First-principles data

According to PET-OMat-S (machine-learned potential), SnSi2 (I4/mmm) has an E − E(Cm) of 249.0 meV atom⁻¹.